- CuZn2GaSe4 [I-4]: r2SCAN meta-GGA (remark: no self-trapped carrier was found) hole self-trapping energy 0.00 eV
- Sr2ZnN2 [I4/mmm]: r2SCAN meta-GGA (remark: no self-trapped carrier was found) hole self-trapping energy 0.00 eV
- YInSe3 [R3m]: r2SCAN+rVV10 (remark: no self-trapped carrier was found) hole self-trapping energy 0.00 eV
- AgIn2SbTe2 [Cm]: r2SCAN meta-GGA (remark: no self-trapped carrier was found) hole self-trapping energy 0.00 eV
- Mg2Ge2As3P [C2]: r2SCAN meta-GGA (remark: no self-trapped carrier was found) hole self-trapping energy 0.00 eV
- K3TaS4 [Pnma]: r2SCAN+rVV10 hole self-trapping energy 0.173 eV, depth of the self-trapped hole's level 0.72 eV
- Zn2SnGeN4 [Pmn21]: r2SCAN meta-GGA (remark: no self-trapped carrier was found) hole self-trapping energy 0.00 eV
- Ag2CdSiTe4 [I-42m]: r2SCAN+rVV10 (remark: no self-trapped carrier was found) hole self-trapping energy 0.00 eV